Computed values

- fluorinated monoclinic HfO2(-111), with 18.3 F per nm², reaction Hf(acac)4* → Hf vacancy + Hf(acac)4(g) at a top Hf atom (originally bonded to already come out onto the surface, 6.3 Å from its site, and has 6 F), in a rebuilt form of the surface, 1.31 nm² cell: HSE06-D3(BJ)//r²SCAN+rVV10 (remark: not checked against measurements; a state may be metastable; crowded by its periodic images; the surface has many rebuilt forms, and lower ones may exist; the surface is metastable, as it has a lower form) desorption energy of the volatile etch product 4.04 eV